crystal, space group, functional, remark, ΔEf [eV/atom]
WMoSiGe3, Cm, LAK, doubtful: it includes the strain energy of another functional's geometry, 0.0
CsRbPtH2, "R3m, rhombohedral", DFT (r2SCAN), -, -0.4
Ru4CuAl5, P4/mmm, AM05, doubtful: it includes the strain energy of another functional's geometry, -0.6
PbSn3Te4, "Cmmm, orthorhombic", PET-OMat-S (machine-learned potential), -, -0.3
LiCd2GaSe4, I-4, DFT (PBEsol), -, -0.7
YVS4, I41/amd, MS2, doubtful: it includes the strain energy of another functional's geometry, -1.3
CsAlSi, "P63/mmc, hexagonal", DFT (PBEsol), -, 0.0
VCr2Co6Al3, Immm, DFT (r2SCAN), -, -0.3
TaMoB2, "Amm2, orthorhombic", hybrid DFT (HSE06), -, -0.8
Sr2RhAg, "P4/mmm, tetragonal", PET-OMAD-S (machine-learned potential), -, -0.1
BaMnSO, "P21/m, monoclinic", DFT (r2SCAN), -, -2.2
Zr4Ga3Si5, "Cm, monoclinic", DFT (r2SCAN), -, -0.6
Li4OCl2, I4/mmm, DFT (r2SCAN), -, -2.0
Os2Se5, "C2/m, monoclinic", DFT (LDA), -, 0.3
Cd5SSe2Te2, "R3m, rhombohedral", PET-OMAD-S+D3(BJ) (machine-learned potential), -, -0.4
In8PAs7, "R3m, rhombohedral", AM05, doubtful: it includes the strain energy of another functional's geometry, -0.2